{"formula": "TaYN₂O", "sg": "Pmc2₁", "xc": "SevenNet-0 (machine-learned potential)", "polycrystalline shear modulus in the Voigt-Reuss-Hill approximation [GPa]": 79.99, "E_VRH [GPa]": 207.6, "Poisson's ratio (Hill)": 0.297, "polycrystalline longitudinal sound velocity [km s⁻¹]": 5.798, "transverse sound velocity v_t of the polycrystalline aggregate [km s⁻¹]": 3.113, "θ_D from elastic constants [K]": 444.4}
{"formula": "MgAg3In3", "sg": "R-3", "xc": "PET-OMAD-S (machine-learned potential)", "polycrystalline shear modulus in the Voigt-Reuss-Hill approximation [GPa]": 26.51, "E_VRH [GPa]": 69.44, "elastic stiffness coefficient c11 [GPa]": 81.19, "elastic stiffness coefficient c12 [GPa]": 40.11, "elastic stiffness coefficient c13 [GPa]": 42.07, "elastic stiffness coefficient c33 [GPa]": 161.2}
{"formula": "YScAl2N4", "sg": "R3m", "xc": "DFT (PBEsol)", "polycrystalline shear modulus in the Voigt-Reuss-Hill approximation [GPa]": 134.9, "E_VRH [GPa]": 333.8, "elastic stiffness coefficient c11 [GPa]": 394.4, "elastic stiffness coefficient c12 [GPa]": 133.8, "elastic stiffness coefficient c13 [GPa]": 93.22}
{"formula": "Li₉SbAs₂", "sg": "Immm", "xc": "MACE-MPA-0 (machine-learned potential)", "polycrystalline shear modulus in the Voigt-Reuss-Hill approximation [GPa]": 28.47, "E_VRH [GPa]": 69.10, "maximum zone-centre vibrational frequency of the computational cell [cm⁻¹]": 421.8, "ΔE_mix vs. Fm3̄m Li₃Sb and Fm3̄m Li₃As [meV atom⁻¹]": 8.864, "Poisson's ratio (Hill)": 0.214, "polycrystalline longitudinal sound velocity [km s⁻¹]": 5.129}
{"formula": "Pd₈Cr", "sg": "I4/mmm", "xc": "MACE-MPA-0 (machine-learned potential)", "polycrystalline shear modulus in the Voigt-Reuss-Hill approximation [GPa]": 55.82, "E_VRH [GPa]": 148.4, "elastic stiffness coefficient c11 [GPa]": 241.4, "elastic stiffness coefficient c12 [GPa]": 71.35, "elastic stiffness coefficient c13 [GPa]": 125.1, "elastic stiffness coefficient c33 [GPa]": 181.0}
{"formula": "ZnMg₃Cu₄Au", "sg": "Fmm2", "xc": "SevenNet-l3i5 (machine-learned potential)", "polycrystalline shear modulus in the Voigt-Reuss-Hill approximation [GPa]": 22.64, "E_VRH [GPa]": 62.46, "maximum zone-centre vibrational frequency of the computational cell [cm⁻¹]": 325.9, "ΔE_mix vs. I4/mmm AuCu₄Zn₄ and I4/mmm AuCu₄Mg₄ [meV atom⁻¹]": -17.74, "Poisson's ratio (Hill)": 0.379, "polycrystalline longitudinal sound velocity [km s⁻¹]": 4.013}
{"formula": "CoPd2", "sg": "I4/mmm", "xc": "MACE-MPA-0 (machine-learned potential)", "polycrystalline shear modulus in the Voigt-Reuss-Hill approximation [GPa]": 77.42, "E_VRH [GPa]": 202.8, "elastic stiffness coefficient c11 [GPa]": 296.1, "elastic stiffness coefficient c12 [GPa]": 74.79, "elastic stiffness coefficient c13 [GPa]": 150.1, "elastic stiffness coefficient c33 [GPa]": 259.7}
{"formula": "GaFeHf₄", "sg": "P4/mcc", "xc": "MACE-MPA-0 (machine-learned potential)", "polycrystalline shear modulus in the Voigt-Reuss-Hill approximation [GPa]": 40.62, "E_VRH [GPa]": 107.6, "elastic stiffness coefficient c11 [GPa]": 153.1, "elastic stiffness coefficient c12 [GPa]": 97.16, "elastic stiffness coefficient c13 [GPa]": 65.75, "elastic stiffness coefficient c33 [GPa]": 156.5}
{"formula": "Ag₄AuPd", "sg": "C2/m", "xc": "EAM (force field)", "polycrystalline shear modulus in the Voigt-Reuss-Hill approximation [GPa]": 36.84, "E_VRH [GPa]": 100.6, "Poisson's ratio (Hill)": 0.366, "polycrystalline longitudinal sound velocity [km s⁻¹]": 3.751, "transverse sound velocity v_t of the polycrystalline aggregate [km s⁻¹]": 1.725, "θ_D from elastic constants [K]": 227.7}
{"formula": "In₄Al₅GaAs₈Bi₂", "sg": "C2", "xc": "PET-OMat-S (machine-learned potential)", "polycrystalline shear modulus in the Voigt-Reuss-Hill approximation [GPa]": 29.35, "E_VRH [GPa]": 73.97, "maximum zone-centre vibrational frequency of the computational cell [cm⁻¹]": 337.1, "ΔE_mix vs. I4̄m2 In₂Al₃As₄Bi and I4̄m2 In₂Ga₃As₄Bi [meV atom⁻¹]": -2.947, "Poisson's ratio (Hill)": 0.260, "polycrystalline longitudinal sound velocity [km s⁻¹]": 4.240}
{"formula": "InCu₂Pd₃", "sg": "Cmmm", "xc": "SevenNet-l3i5 (machine-learned potential)", "remark": "doubtful: it relaxed to a cell whose proportions differ from the given one's by over 8%", "polycrystalline shear modulus in the Voigt-Reuss-Hill approximation [GPa]": 23.87, "E_VRH [GPa]": 67.54, "Poisson's ratio (Hill)": 0.415, "polycrystalline longitudinal sound velocity [km s⁻¹]": 3.982, "transverse sound velocity v_t of the polycrystalline aggregate [km s⁻¹]": 1.520, "θ_D from elastic constants [K]": 208.0}
{"formula": "AuRh₂Zr₂", "sg": "P4/mbm", "xc": "PET-OMAD-S (machine-learned potential)", "polycrystalline shear modulus in the Voigt-Reuss-Hill approximation [GPa]": 52.43, "E_VRH [GPa]": 142.3, "elastic stiffness coefficient c11 [GPa]": 232.9, "elastic stiffness coefficient c12 [GPa]": 143.8, "elastic stiffness coefficient c13 [GPa]": 137.7, "elastic stiffness coefficient c33 [GPa]": 197.9}
{"formula": "In₅AlP₂As₃Sb", "sg": "Pm", "xc": "r2SCAN meta-GGA", "polycrystalline shear modulus in the Voigt-Reuss-Hill approximation [GPa]": 31.51, "E_VRH [GPa]": 80.56, "ΔE_mix vs. Pmm2 In₆P₂As₃Sb and Pmm2 Al₆P₂As₃Sb [meV atom⁻¹]": 7.390, "Poisson's ratio (Hill)": 0.278, "theoretical Vickers hardness (H_v, empirical model) [GPa]": 4.757, "polycrystalline longitudinal sound velocity [km s⁻¹]": 4.492}
{"formula": "In3AsSSe2", "sg": "Pmn21", "xc": "SevenNet-l3i5 (machine-learned potential)", "polycrystalline shear modulus in the Voigt-Reuss-Hill approximation [GPa]": 13.60, "E_VRH [GPa]": 34.49, "Poisson's ratio (Hill)": 0.268, "polycrystalline longitudinal sound velocity [km s⁻¹]": 3.013, "transverse sound velocity v_t of the polycrystalline aggregate [km s⁻¹]": 1.696, "θ_D from elastic constants [K]": 179.7}
{"formula": "TiZr₂HfN₄", "sg": "P6̄m2", "xc": "MACE-MPA-0 (machine-learned potential)", "polycrystalline shear modulus in the Voigt-Reuss-Hill approximation [GPa]": 145.0, "E_VRH [GPa]": 363.2, "elastic stiffness coefficient c11 [GPa]": 459.3, "elastic stiffness coefficient c12 [GPa]": 132.1, "elastic stiffness coefficient c13 [GPa]": 126.5, "elastic stiffness coefficient c33 [GPa]": 516.9}
{"formula": "Cs2IrCl4Br2", "sg": "I4/mmm", "xc": "MACE-MPA-0 (machine-learned potential)", "polycrystalline shear modulus in the Voigt-Reuss-Hill approximation [GPa]": 4.71, "E_VRH [GPa]": 11.91, "elastic stiffness coefficient c11 [GPa]": 18.44, "elastic stiffness coefficient c12 [GPa]": 4.98, "elastic stiffness coefficient c13 [GPa]": 5.27, "elastic stiffness coefficient c33 [GPa]": 10.43}
{"formula": "Pt₃MnSb₈", "sg": "R3̄", "xc": "MACE-MPA-0 (machine-learned potential)", "remark": "not the ground state", "polycrystalline shear modulus in the Voigt-Reuss-Hill approximation [GPa]": 41.35, "E_VRH [GPa]": 102.8, "elastic stiffness coefficient c11 [GPa]": 118.0, "elastic stiffness coefficient c12 [GPa]": 34.03, "elastic stiffness coefficient c13 [GPa]": 45.01, "elastic stiffness coefficient c33 [GPa]": 118.6}
{"formula": "Ca₃Sb₂P", "sg": "P6₃", "xc": "PET-OMat-S (machine-learned potential)", "polycrystalline shear modulus in the Voigt-Reuss-Hill approximation [GPa]": 19.13, "E_VRH [GPa]": 49.65, "maximum zone-centre vibrational frequency of the computational cell [cm⁻¹]": 272.1, "ΔE_mix vs. P6̄2m CaP and P6̄2m CaSb [meV atom⁻¹]": 53.15, "Poisson's ratio (Hill)": 0.297, "polycrystalline longitudinal sound velocity [km s⁻¹]": 4.278}
{"formula": "Sn₃Si₃N₈", "sg": "Pm", "xc": "MACE-MPA-0 (machine-learned potential)", "polycrystalline shear modulus in the Voigt-Reuss-Hill approximation [GPa]": 52.02, "E_VRH [GPa]": 138.6, "maximum zone-centre vibrational frequency of the computational cell [cm⁻¹]": 853.3, "ΔE_mix vs. P63/m Si₃N₄ and P63/m Sn₃N₄ [meV atom⁻¹]": 84.51, "Poisson's ratio (Hill)": 0.332, "theoretical Vickers hardness (H_v, empirical model) [GPa]": 7.855}
{"formula": "PdK₂Se₂", "sg": "Cmc2₁", "xc": "DFT (PBEsol)", "polycrystalline shear modulus in the Voigt-Reuss-Hill approximation [GPa]": 11.49, "E_VRH [GPa]": 30.55, "Poisson's ratio (Hill)": 0.330, "polycrystalline longitudinal sound velocity [km s⁻¹]": 3.293, "transverse sound velocity v_t of the polycrystalline aggregate [km s⁻¹]": 1.659, "θ_D from elastic constants [K]": 184.0}
{"formula": "calcium fluoride", "sg": "P4₂/mnm", "experiment": "CaF2 (Fm-3m): Young's modulus 96.5 GPa (single crystal); CaF2 (cubic, Fm-3m): shear modulus 42 GPa (293 K, polycrystal average from single-crystal data)", "xc": "r2SCAN meta-GGA", "polycrystalline shear modulus in the Voigt-Reuss-Hill approximation [GPa]": 23.39, "E_VRH [GPa]": 63.27, "elastic stiffness coefficient c11 [GPa]": 78.52, "elastic stiffness coefficient c12 [GPa]": 69.14, "elastic stiffness coefficient c13 [GPa]": 54.34, "elastic stiffness coefficient c33 [GPa]": 142.5}
{"formula": "InGa4Sb5", "sg": "I-4", "xc": "DFT (PBEsol)", "polycrystalline shear modulus in the Voigt-Reuss-Hill approximation [GPa]": 28.15, "E_VRH [GPa]": 70.93, "elastic stiffness coefficient c11 [GPa]": 81.23, "elastic stiffness coefficient c12 [GPa]": 30.20, "elastic stiffness coefficient c13 [GPa]": 36.08, "elastic stiffness coefficient c33 [GPa]": 75.86}
{"formula": "FeCo4Si3", "sg": "Cmmm", "xc": "PET-OMat-S (machine-learned potential)", "polycrystalline shear modulus in the Voigt-Reuss-Hill approximation [GPa]": 97.46, "E_VRH [GPa]": 251.3, "maximum zone-centre vibrational frequency of the computational cell [cm⁻¹]": 442.3, "Poisson's ratio (Hill)": 0.289, "polycrystalline longitudinal sound velocity [km s⁻¹]": 6.717, "transverse sound velocity v_t of the polycrystalline aggregate [km s⁻¹]": 3.658}
{"formula": "Pt₁₂CuMnTa₂", "sg": "I4/mmm", "xc": "SevenNet-0 (machine-learned potential)", "polycrystalline shear modulus in the Voigt-Reuss-Hill approximation [GPa]": 47.20, "E_VRH [GPa]": 132.7, "maximum zone-centre vibrational frequency of the computational cell [cm⁻¹]": 163.4, "ΔE_mix vs. P4/mmm TaMnPt₆ and P4/mmm TaCuPt₆ [meV atom⁻¹]": -0.980, "Poisson's ratio (Hill)": 0.405, "polycrystalline longitudinal sound velocity [km s⁻¹]": 3.965}
{"formula": "PdRb₂Br₂ClI", "sg": "Amm2", "xc": "PET-MAD-S 1.6+D3(BJ) (machine-learned potential)", "polycrystalline shear modulus in the Voigt-Reuss-Hill approximation [GPa]": 8.54, "E_VRH [GPa]": 21.01, "maximum zone-centre vibrational frequency of the computational cell [cm⁻¹]": 268.9, "ΔE_mix vs. Amm2 Rb₂PdCl₃I and Amm2 Rb₂PdBr₃I [meV atom⁻¹]": 2.927, "Poisson's ratio (Hill)": 0.230, "polycrystalline longitudinal sound velocity [km s⁻¹]": 2.498}
{"formula": "Pd₄PtSe₈", "sg": "R3̄m", "xc": "MACE-MPA-0 (machine-learned potential)", "polycrystalline shear modulus in the Voigt-Reuss-Hill approximation [GPa]": 11.69, "E_VRH [GPa]": 32.61, "elastic stiffness coefficient c11 [GPa]": 79.75, "elastic stiffness coefficient c12 [GPa]": 49.90, "elastic stiffness coefficient c13 [GPa]": 39.15, "elastic stiffness coefficient c33 [GPa]": 59.59}
{"formula": "BaIr4Ge6", "sg": "I-42m", "xc": "SevenNet-0 (machine-learned potential)", "remark": "doubtful: the cell is unstable against strain in DFT", "polycrystalline shear modulus in the Voigt-Reuss-Hill approximation [GPa]": 22.85, "E_VRH [GPa]": 64.58, "elastic stiffness coefficient c11 [GPa]": 154.3, "elastic stiffness coefficient c12 [GPa]": 97.25, "elastic stiffness coefficient c13 [GPa]": 109.5, "elastic stiffness coefficient c33 [GPa]": 184.7}
{"formula": "Sr2SCl2", "sg": "C2/m", "xc": "vdW-DF-C09", "polycrystalline shear modulus in the Voigt-Reuss-Hill approximation [GPa]": 14.52, "E_VRH [GPa]": 37.12, "elastic stiffness coefficient c11 [GPa]": 63.47, "elastic stiffness coefficient c12 [GPa]": 19.68, "elastic stiffness coefficient c13 [GPa]": 17.81, "elastic stiffness coefficient c33 [GPa]": 30.32}
{"formula": "Rb2IBrF2", "sg": "Cmcm", "xc": "SevenNet-l3i5 (machine-learned potential)", "polycrystalline shear modulus in the Voigt-Reuss-Hill approximation [GPa]": 6.03, "E_VRH [GPa]": 16.30, "maximum zone-centre vibrational frequency of the computational cell [cm⁻¹]": 269.1, "ΔE_mix vs. I4/mmm RbIF and I4/mmm RbBrF [meV atom⁻¹]": -12.51, "Poisson's ratio (Hill)": 0.350, "polycrystalline longitudinal sound velocity [km s⁻¹]": 2.596}
{"formula": "YMnFeSi2", "sg": "I-4m2", "xc": "PET-OMat-S (machine-learned potential)", "polycrystalline shear modulus in the Voigt-Reuss-Hill approximation [GPa]": 66.74, "E_VRH [GPa]": 170.1, "elastic stiffness coefficient c11 [GPa]": 197.1, "elastic stiffness coefficient c12 [GPa]": 87.67, "elastic stiffness coefficient c13 [GPa]": 93.75, "elastic stiffness coefficient c33 [GPa]": 186.6}
{"formula": "tetragonal SnTiO3", "sg": "P4mm", "xc": "DFT (PBEsol)", "polycrystalline shear modulus in the Voigt-Reuss-Hill approximation [GPa]": 38.73, "E_VRH [GPa]": 99.29, "elastic stiffness coefficient c11 [GPa]": 198.3, "elastic stiffness coefficient c12 [GPa]": 89.21, "elastic stiffness coefficient c13 [GPa]": 60.39, "elastic stiffness coefficient c33 [GPa]": 55.23}
{"formula": "Tl₂SrBaI₆", "sg": "R3", "xc": "SevenNet-l3i5 (machine-learned potential)", "polycrystalline shear modulus in the Voigt-Reuss-Hill approximation [GPa]": 2.29, "E_VRH [GPa]": 6.49, "elastic stiffness coefficient c11 [GPa]": 17.33, "elastic stiffness coefficient c12 [GPa]": 13.15, "elastic stiffness coefficient c13 [GPa]": 11.60, "elastic stiffness coefficient c33 [GPa]": 12.66}